| crystal | space group | system | method | result |
|---|---|---|---|---|
| Ag3Cu3Sn2 | Pmm2, orthorhombic | +1% isotropic strain within the (001) plane | DFT (PBEsol) | density of states within about 0.2 eV of the Fermi level 0.266 states/eV per atom; mean in-plane stress, positive in tension 1.011 GPa |
| Ta2NbN3 | P-62m, hexagonal | under +1.5% shear between [1-100] and [11-20] | DFT (PBEsol) | density of states within about 0.2 eV of the Fermi level 0.127 states/eV per atom; energy relative to the unstrained cell 1.251 meV/atom; shear stress 2.387 GPa |
| NbMoS3 | P21/m, monoclinic | under +2.25% shear between [001] and [010] | WC | density of states within about 0.2 eV of the Fermi level 0.355 states/eV per atom |
| TiTaRuCu | F-43m | - | optB88-vdW | density of states within about 0.2 eV of the Fermi level 0.816 states/eV per atom; mean Fermi velocity 2.635 10⁵ m/s |
| CoRhAl6 | P-6m2, hexagonal | - | RPBE | density of states within about 0.2 eV of the Fermi level 0.213 states/eV per atom |
| TaNb | Pm-3m, cubic | - | DFT (PBEsol) | density of states within about 0.2 eV of the Fermi level 1.497 states/eV per atom; mean Fermi velocity 5.279 10⁵ m/s |
| InB4N5 | R3m, rhombohedral | - | DFT (PBEsol) | density of states within about 0.2 eV of the Fermi level 0.203 states/eV per atom |
| Ni3Si5P | P3m1 | - | DFT (LDA) | density of states within about 0.2 eV of the Fermi level 0.312 states/eV per atom |